First-principles data

DFT-r2SCAN run on Al₂GaInSb₄ (Amm2), neutral antisite gallium on the aluminum sublattice (Ga_Al) (site 2 of 2), 32-atom supercell finished: mean outward NN displacement Δr around the defect = -0.008 Å, largest atomic shift in the host crystal = 0.015 Å
DFT-r2SCAN run on Al₅NbNiRu₅ (I4̄m2), neutral missing aluminum atom (v_Al) (site 3 of 3), 24-atom supercell finished: mean outward NN displacement Δr around the defect = -0.042 Å, largest atomic shift in the host crystal = 0.086 Å
DFT-r2SCAN run on Cd₄HgSeTe₄ (Cm), neutral antisite mercury on the cadmium sublattice (Hg_Cd) (next to 4 Te), 30-atom supercell finished: mean outward NN displacement Δr around the defect = 0.008 Å, largest atomic shift in the host crystal = 0.021 Å
DFT-r2SCAN run on GePt₉Ti₂ (P4/mmm), neutral antisite titanium on the platinum sublattice (Ti_Pt) (site 2 of 4), 24-atom supercell finished: mean outward NN displacement Δr around the defect = -0.001 Å, largest atomic shift in the host crystal = 0.081 Å
DFT-r2SCAN run on AlCuMg₃PdY₃ (P3), neutral antisite aluminum on the magnesium sublattice (Al_Mg), 27-atom supercell finished: mean outward NN displacement Δr around the defect = -0.052 Å, largest atomic shift in the host crystal = 0.137 Å
DFT-HSE06 run on GeH₂K₃NO₃ (P1̄), neutral missing nitrogen atom (v_N), 40-atom supercell finished: mean outward NN displacement Δr around the defect = 0.026 Å, largest atomic shift in the host crystal = 1.306 Å
DFT-r2SCAN run on Pt3Ni5GeSi3 (Pm), neutral Pt vacancy (10-fold site), 24-atom cell (remark: doubtful: a label or description may not fit the structure that was computed) finished: mean outward NN displacement Δr around the defect = -0.134 Å
DFT-r2SCAN run on AlNi₈ (I4/mmm), neutral missing nickel atom (v_Ni) (next to 1 Al and 11 Ni), 27-atom supercell finished: mean outward NN displacement Δr around the defect = -0.017 Å, largest atomic shift in the host crystal = 0.059 Å
DFT-r2SCAN run on Y2ZnAl3 (Fmmm), neutral Y vacancy (next to 8 Al, 2 Y and 4 Zn), 36-atom cell finished: mean outward NN displacement Δr around the defect = -0.058 Å, largest atomic shift in the host crystal = 0.281 Å
DFT-r2SCAN run on NbRuTa₂ (Fm3̄m), neutral missing niobium atom (v_Nb), 32-atom supercell finished: mean outward NN displacement Δr around the defect = -0.069 Å, largest atomic shift in the host crystal = 0.069 Å
DFT-r2SCAN run on C₂Hf₅N₄V (P3m1), neutral missing carbon atom (Va_C) (next to 3 Hf and 3 V), 48-atom supercell (remark: doubtful) finished: mean outward NN displacement Δr around the defect = 0.115 Å, largest atomic shift in the host crystal = 0.186 Å
DFT-r2SCAN run on Cd₂MgO₄Zn (P2/m), neutral antisite cadmium on the magnesium sublattice (Cd_Mg), 32-atom supercell finished: mean outward NN displacement Δr around the defect = 0.127 Å, largest atomic shift in the host crystal = 0.131 Å
DFT-r2SCAN run on F₆HgNi (R3̄), neutral missing nickel atom (v_Ni), 32-atom supercell finished: mean outward NN displacement Δr around the defect = 0.223 Å, largest atomic shift in the host crystal = 0.335 Å
DFT-r2SCAN run on Ge₇Si₉ (Cm), neutral missing silicon atom (v_Si) (site 1 of 9), 48-atom supercell finished: mean outward NN displacement Δr around the defect = -0.178 Å, largest atomic shift in the host crystal = 0.354 Å
DFT-r2SCAN run on S₂SeZn₃ (P3m1), neutral missing zinc atom (v_Zn) (next to 4 S), 24-atom supercell finished: mean outward NN displacement Δr around the defect = -0.017 Å, largest atomic shift in the host crystal = 0.093 Å
DFT-HSE06 run on Cd₅S₄Se₃Zn₂ (R3m), neutral missing selenium atom (v_Se) (site 3 of 3), 42-atom supercell finished: mean outward NN displacement Δr around the defect = -0.497 Å, largest atomic shift in the host crystal = 0.622 Å
DFT-r2SCAN run on AlSi₂Sr (P3̄m1), neutral missing strontium atom (v_Sr), 32-atom supercell finished: mean outward NN displacement Δr around the defect = -0.002 Å, largest atomic shift in the host crystal = 0.069 Å
DFT-r2SCAN run on In7PAsSb5 (P1), neutral As-on-Sb antisite (site 3 of 5), 28-atom cell finished: mean outward NN displacement Δr around the defect = -0.138 Å, largest atomic shift in the host crystal = 0.154 Å
DFT-r2SCAN run on AuIrLa₃ (Cmcm), neutral antisite iridium on the lanthanum sublattice (Ir_La) (4-fold site), 30-atom supercell finished: mean outward NN displacement Δr around the defect = -0.258 Å, largest atomic shift in the host crystal = 0.782 Å
DFT-r2SCAN run on C₅TaTi₅ (P1̄), neutral missing carbon atom (v_C) (site 3 of 3), 33-atom supercell finished: mean outward NN displacement Δr around the defect = 0.088 Å, largest atomic shift in the host crystal = 0.101 Å
DFT-r2SCAN run on NZnZr₂ (P6₃/mmc), neutral missing nitrogen atom (v_N), 32-atom supercell finished: mean outward NN displacement Δr around the defect = 0.061 Å, largest atomic shift in the host crystal = 0.062 Å
DFT-r2SCAN run on Al₄Ca₃Pd₄ (I4̄2m), neutral missing aluminum atom (v_Al), 33-atom supercell finished: mean outward NN displacement Δr around the defect = -0.304 Å, largest atomic shift in the host crystal = 0.694 Å
DFT-r2SCAN run on CaGaSn (P6₃/mmc), neutral missing calcium atom (v_Ca) (next to 6 Sn), 36-atom supercell finished: mean outward NN displacement Δr around the defect = -0.050 Å, largest atomic shift in the host crystal = 0.075 Å
DFT-r2SCAN run on Mo₃TiV₄ (P4/mmm), neutral antisite titanium on the vanadium sublattice (Ti_V), 32-atom supercell (remark: doubtful: the result may have an error that comes from the set-up or the analysis) finished: mean outward NN displacement Δr around the defect = 0.021 Å